Simulation summary

crystal  space group  theory  theoretical density [g/cm3]  E_hull (compound itself excluded from the hull) [meV atom⁻¹]  cohesive energy Ec [eV/atom]
NaPa(AsO4)2  I-4m2  r²SCAN  5.65  -10  5.20